DFT results

Mg2SnSiN4 (space group P21, No. 4), v_Mg^0 (site 2 of 2), 32-atom simulation cell, with respect to the elemental phases by MACE-MPA-0 (machine-learned potential) -> defect formation enthalpy ΔHf 5.4 eV
Cd6S5Se (space group R3, No. 146), S_i^0, 24-atom simulation cell, with respect to the elemental phases by PET-MAD-S 1.6+D3(BJ) (machine-learned potential) -> defect formation enthalpy ΔHf 1.2 eV
ordered Sn0.1875Ge0.8125 (space group Cm, No. 8), v_Ge^0 (site 4 of 9), 32-atom supercell, Sn-rich conditions by r²SCAN -> defect formation enthalpy ΔHf 2.6 eV
InGa5As3Sb3 (space group Pmm2, No. 25), v_Ga^0 (site 5 of 5), 24-atom simulation cell, with respect to the elemental phases by GGA-PBEsol -> defect formation enthalpy ΔHf 3.0 eV